Computed values

Q: What does DFT (PBEsol) give for GaNbO<sub>4</sub> (gallium niobate) (P2<sub>1</sub>/c)?
A: The m<sub>h</sub>* (harmonic average over directions) is 1.500 m_0.

Q: What does DFT (PBE) give for SrCaHf2O6 (P4/mmm) (remark: doubtful)?
A: The m<sub>h</sub>* (harmonic average over directions) is 1.257 m_0.

Q: What does r2SCAN meta-GGA give for SnSi<sub>2</sub>C<sub>3</sub> (Cm)?
A: The m<sub>h</sub>* (harmonic average over directions) is 0.439 m_0.

Q: What does GLLB-SC give for TiO2 (P3221) (+1.6% uniaxial strain along [1-100], other dimensions held) (remark: doubtful)?
A: The m<sub>h</sub>* (harmonic average over directions) is 2.048 m_0.
When unstrained TiO2 (anatase, I41/amd) is measured, the hole mass is 0.8 m_e (298 K).